{"compound": "α-cristobalite SiO2(101) surface with 2.4 OSi(CH3)3 and 2.4 OH groups per nm²", "system": "C atom (in a molecule with no bond to the surface; bonded to H, 2 C and Hf; one of 5 alike) of intact adsorbed HfCp(NMe2)3, coverage 0.61 per nm²", "method": "HSE06 ΔSCF on r2SCAN+rVV10 geometries", "remark": "not checked against measurements; one of several forms of this termination", "C 1s core-level shift (CLS) referenced to the C atom with H, 2 C and Hf neighbors in an isolated HfCp(NMe2)3 molecule [eV]": -0.73}